{"compound": "freestanding 1T-HfSe2 monolayer with one Ni adatom", "method": "hybrid DFT (HSE06)", "remark": "such sites, shapes and spins missed their lab check", "net spin moment (charge -1) [μB]": 1, "distance from the Ni atom to its nearest neighbour, Se (charge -1) [Å]": 2.29, "height of the Ni atom above the sheet's outer atomic plane (charge -1) [Å]": 0.12, "Bader charge of the Ni atom (charge -1) [e]": -0.09, "net spin moment (charge -2) [μB]": 0.0, "distance from the Ni atom to its nearest neighbour, Se (charge -2) [Å]": 2.30}
{"compound": "wurtzite AlN with Zn on 16.7% of the cation sites and Ta on 8.33% of the cation sites", "system": "stress-free, one quasi-random Al36Zn8Ta4N48 cell, uniform polarization reversal through the layered hexagonal structure", "method": "HSE06 on r2SCAN+rVV10 geometries", "remark": "not checked against measurements", "switching barrier [meV per formula unit]": 201.6}
{"compound": "HfZrO4", "space_group": "Pc", "system": "native O interstitial (O(i)), polar orthorhombic phase, Hf and Zr in alternate (001) planes, charge -1, spin 1/2, about C1 symmetry, nucleus: Hf with 7 O at 2.06 to 2.22 Å, 2.07 Å from the atom with the most spin", "method": "PBEsol on HSE06 geometries", "remark": "this charge is never the stable one; the isotropic part lacks core polarization", "isotropic ¹⁷⁷Hf hyperfine coupling a [MHz]": -7.28, "axial ¹⁷⁷Hf hyperfine coupling b (A∥ = a + 2b) [MHz]": -0.33}
{"compound": "(111)-oriented silicon in which every top surface atom carries one F atom", "system": "etch step (*Si)3SiF + H2O(g) → (*Si)2SiF(OH) + *SiH (H2O breaking the Si-Si back bond), in-plane cell area of 1.15 nm²", "method": "r2SCAN+rVV10", "length of the new Si-O bond in the product [Å]": 1.65, "length of the new Si-H bond in the product [Å]": 1.50}
{"compound": "gas-phase dissociative electron attachment e⁻ + NEt → H2CN⁻ + CH3", "system": "parent molecule: ethylnitrene", "method": "CCSD(T)//ωB97X-D3(BJ)", "remark": "not checked against measurements", "thermochemical threshold energy at 0 K [eV]": 0.41}
{"compound": "amorphous Si3N4 with 4.3 NH2 and 4.3 NH per nm²", "system": "reaction [C2H3O2]* + Ru(dmbd)(CO)3 → [C2H3O2]Ru(dmbd)(CO)2* + CO (Ru(dmbd)(CO)3 = tricarbonyl(2,3-dimethylbutadiene)ruthenium) at a full inhibitor layer of acetic acid (bound by AcOH + NH2* → C2H3O2* + NH3; 4.3 per nm²), 1.16 nm² cell", "method": "HSE06-D3(BJ)//r2SCAN+rVV10", "remark": "not checked against measurements; from a constrained structure, not a true saddle; its edge-sharing tetrahedra may be unusually reactive; one patch of a glass that a learned potential made; the slab has a lower form; the true top may be higher", "transition-state energy (relative to the separated reactants) [eV]": 1.29, "activation barrier (from the adsorbed state) [eV]": 2.00}
{"compound": "Pca2₁ ZrO2 with 6.25% Ge on the cation sites", "system": "film orientation (001), +2% biaxial strain, Zr30Ge2O64 simulation cell, one quasi-random structure", "method": "DFT (LDA)", "remark": "not checked against measurements", "lattice constant a [Å]": 5.333, "lattice constant b [Å]": 5.098, "lattice constant c [Å]": 4.955}
{"compound": "bare Ru(0001)", "system": "tetrakis(ethylmethylamido)hafnium adsorbed on a full inhibitor layer of acetic acid (bound by AcOH → C2H3O2* + ½ H2; 7.6 per nm²), 1.57 nm² cell", "method": "transition-state theory on optB88-vdW//r2SCAN+rVV10", "remark": "not checked against measurements; the inhibitors move aside, over an unknown barrier; with estimated vibrations", "log10 of the rate constant of molecular desorption in s⁻¹ (150 °C)": 10.8, "log10 of the rate constant of molecular desorption in s⁻¹ (250 °C)": 12.7}
{"compound": "amorphous phase of In-Ga-Zn-O with 1:2:1 cation stoichiometry", "system": "O atom (neighbours Ga at 1.77 Å (which has 4 O), Zn at 2.01 Å (5 O), In at 2.06 Å (6 O)), defect-free, melt-quenched sample 4, broadened by 1 eV, energy scale aligned to the experimental peak of ZnO", "method": "LAK with a full core hole on r2SCAN geometries", "remark": "not checked against measurements; a learned potential made the glass", "peak cross-section of the O K-edge absorption (1st of 3 peaks) [Mb]": 0.98, "peak cross-section of the O K-edge absorption (2nd of 3 peaks) [Mb]": 0.71, "peak cross-section of the O K-edge absorption (3rd of 3 peaks) [Mb]": 0.49}
{"compound": "a-Al2O3 with a surface OH coverage of 7.2 per nm²", "system": "reaction O-H* + Hf(MeCp)2Me(OMe) → O-Hf(MeCp)2(OMe)* + CH4 (Hf(MeCp)2Me(OMe) = methoxo(methyl)bis(methylcyclopentadienyl)hafnium), surface cell area 2.22 nm², p = 10 Pa", "method": "transition-state theory on rev-vdW-DF2//r2SCAN+rVV10", "remark": "this method missed its lab check on sticking probabilities; one patch of a glass that a learned potential made; the slab has a lower form", "log10 of the reverse rate constant in s⁻¹ (250 °C)": -9.3, "log10 of the reaction probability per collision (250 °C)": -4.5}
{"compound": "gaseous InHMe2", "system": "name: hydridodimethylindium", "method": "binary-encounter-Bethe (BEB) theory on Hartree-Fock orbitals with an ωB97M-V threshold", "remark": "not checked against measurements", "electron-impact ionization rate coefficient (Maxwellian electrons, kT = 2 eV) [m³/s]": 3.3e-16, "electron-impact ionization rate coefficient (Maxwellian electrons, kT = 3 eV) [m³/s]": 2.5e-15, "electron-impact ionization rate coefficient (Maxwellian electrons, kT = 5 eV) [m³/s]": 1.5e-14, "electron-impact ionization rate coefficient (Maxwellian electrons, kT = 10 eV) [m³/s]": 7.6e-14}
{"compound": "the gas-phase protolysis MoOCl3 + HI → MoOCl2I + HCl", "method": "ωB97X-D3(BJ)", "reaction entropy at 298 K and 1 bar [J/(mol K)]": -5.6, "zero-point contribution to the reaction enthalpy [kJ/mol]": 2.4}
{"compound": "amorphous phase of In-Ga-Zn-O with 1:3:2 cation stoichiometry", "system": "In atom (bonded to 4 O and 1 H; to 5 O without the defect; 2.12 Å from the defect) at an O vacancy holding one H (charge +1; as H on metal; the missing O was bonded to 1 In, 1 Ga and 2 Zn; nearest metals Ga at 1.8 Å, Zn at 1.9 Å, In at 2.4 Å, Zn at 2.6 Å and Ga at 3.6 Å)", "method": "DFT (r2SCAN)", "remark": "such values missed their lab check, which had only other elements; a learned potential made the glass", "quadrupole coupling C_Q of ¹¹⁵In [MHz]": -219, "field-gradient asymmetry η": 0.27}
{"compound": "gas-phase reaction C2H2 → CHC + H", "method": "a collision-limit estimate on r2SCAN-D4//PBE0-D3(BJ) with Lindemann falloff", "remark": "not checked against measurements", "log10 of an upper bound on the rate constant in s⁻¹ (300 °C, in 100 Pa of N2)": -36.2}
{"compound": "hydrogenated amorphous silicon carbide (SiC:H) with 42% H (modelled as Si40C44H60)", "system": "reaction Si-Si + HF → Si-F + H-Si of one molecule with one Si-Si bond, at one 2.21 Å bond picked as typical, with the attacked Si bonded to 1 H, 2 C and 1 Si, and the leaving Si to 3 C and 1 Si at angles of 88°, 100° and 115° to the bond", "method": "r2SCAN+rVV10", "remark": "barely checked against measurements; the glass is a bond-switching model; other bonds change too; probably about 0.2 eV too low, to judge by coupled cluster on molecules; the attacked bond doesn't fully break", "transition-state energy (relative to the free gas and the empty glass) [eV]": 1.56, "activation barrier (from the molecule's lowest state beside the bond) [eV]": 1.99}
{"compound": "one W atom on free-standing graphene with a divacancy", "system": "where it lands", "method": "r2SCAN+rVV10", "remark": "this method missed its lab check", "distance from the sheet's mid-plane [Å]": 0.79}
{"compound": "gallium zinc oxide (amorphous, 5 Ga per 1 Zn)", "system": "Ga atom (neighbours O at 1.82, 1.84, 1.85 and 1.88 Å; nearest metal Zn at 2.91 Å; 4.97 Å from the defect) at an O vacancy holding two H (charge +1; as one H on metal and a hydroxyl; the missing O was bonded to 3 Ga; nearest metals Ga at 1.8 Å, Ga at 1.9 Å, Ga at 2.3 Å, Zn at 2.8 Å and Ga at 3.0 Å)", "method": "HSE06 on r2SCAN geometries", "remark": "not checked against measurements; a learned potential made the glass; this method's Ga and In couplings were 30 to 70% too small in two measured radicals; the isotropic part lacks core polarization; this form is never the stable one in HSE06", "isotropic ⁶⁹Ga hyperfine coupling [MHz]": 88.0, "principal ⁶⁹Ga hyperfine value (smallest in size) [MHz]": 86.0, "principal ⁶⁹Ga hyperfine value (middle in size) [MHz]": 86.0, "principal ⁶⁹Ga hyperfine value (largest in size) [MHz]": 94.0}
{"compound": "transition state in the aqueous cleavage of the Ge-Si bond of GeH2(OH)-SiH3 (a cluster model of SiGe) by HF", "system": "3 further explicit waters, etchant at 1 mol/L, direct path with no adduct; at this point: Ge-F forms, Ge-Si breaks and 4 H transfers", "method": "ωB97M-V/SMD//B3LYP-D4", "Ge-Si Wiberg bond order (bond to the leaving group)": 0.06, "intrinsic atomic orbital charge on the central Ge [e]": 1.23, "intrinsic atomic orbital charge on the leaving Si [e]": -0.21, "Ge-F Wiberg bond order (forming bond)": 0.59}
{"compound": "gas-phase dissociative ionization e⁻ + InMe(NMe2) → In(NMe2)⁺ + CH3 + 2 e⁻", "method": "ωB97M-V//ωB97X-D3(BJ)", "remark": "not checked against measurements", "thermochemical threshold energy at 0 K [eV]": 7.67}
{"compound": "two-atom system of uncharged Se and Rb in free space", "system": "lowest electronic state found, classical scattering, repulsive part of the potential, vs. center-of-mass energy", "method": "scalar-relativistic CCSD(T)", "remark": "not checked against measurements", "momentum-transfer cross section (at 100 eV) [Å²]": 4.69, "momentum-transfer cross section (at 300 eV) [Å²]": 2.81, "momentum-transfer cross section (at 1000 eV) [Å²]": 1.47, "momentum-transfer cross section (at 3000 eV) [Å²]": 0.775}
{"compound": "H abstraction from adsorbed AlH2(N(CH3)2), giving AlH(N(CH3)2)* + H*, on Al/Sc-terminated Al3Sc(111)", "method": "harmonic transition-state theory on rev-vdW-DF2", "remark": "this method missed its lab check on barriers", "log10 of the forward rate constant in s⁻¹ (200 °C)": 10.6, "log10 of the forward rate constant in s⁻¹ (300 °C)": 11.2, "log10 of the forward rate constant in s⁻¹ (400 °C)": 11.6, "log10 of the backward rate constant in s⁻¹ (300 °C, per site at unit coverages)": 9.1, "log10 of the reaction probability per collision from the gas (300 °C)": 0.0}
{"compound": "CH3C(CH3)N adsorbed on W(110)", "method": "optB88-vdW//rev-vdW-DF2", "remark": "the same calculation in rev-vdW-DF2 missed its lab check", "formation energy (against CH4(g), NH3(g) and H2(g)) [eV]": 0.52}
{"compound": "NiSbSe", "space_group": "P213", "system": "r2SCAN structure", "method": "LAK + Boltzmann transport with a constant mean free path", "remark": "the same calculation in r2SCAN missed its lab check; the mean Hall coefficient's sign depends on the scattering that is assumed", "ordinary weak-field Hall coefficient at 295 K (negative if electron-like) [×10⁻¹⁰ m³/C]": 3.61}
{"compound": "amorphous InGaZnO4 (cooled at 270 K/ps)", "system": "O atom (bonded to 2 In and 2 Zn; 3.89 Å from the defect) at an O vacancy holding two H (charge +2; as one H on metal and a hydroxyl; the missing O was bonded to 2 Ga and 1 Zn; nearest metals Ga at 1.8 Å, Zn at 1.9 Å, Ga at 2.4 Å, In at 2.8 Å and Zn at 3.6 Å)", "method": "DFT (r2SCAN)", "remark": "such values missed their lab check; a learned potential made the glass; includes a lasting rearrangement of the glass", "quadrupole coupling C_Q of ¹⁷O [MHz]": -3.07, "field-gradient asymmetry η": 0.31}